Calculated properties

DFT-PBEsol predicts that diffusion of the Si vacancy along the Σ3 (112)[1-10] symmetric tilt grain boundary in fluorite CoSi2 (remark: not checked against measurements) has a ΔEm ([1-10]) of 1.05 eV, a ΔEm ([11-1]) of 1.65 eV, a lowest activation energy for migration along the boundary minus that in the bulk of -0.68 eV and a migration barrier in the easiest direction minus the bulk's, plus the segregation energy of -1.61 eV.